| Crystal | Symmetry | Case | Theory | Result |
|---|---|---|---|---|
| Co2OF3 | Imma, #74 | - | DFT-r2SCAN | magnetic moment 0.17 μB per atom |
| PtSeTe | P3m1, #156 | uniaxial strain ∥ [11-20]: +2.4% | DFT-PBEsol | mean transverse strain -0.905 % |
| Ti3CN2 | P-3m1, #164 | - | DFT (LDA) | volume 9.3 Å³ per atom |
| ZrVC2 | C2/m, #12 | uniaxial strain ∥ [100]: -0.8% | DFT-r2SCAN | volume 11.0 Å³ per atom |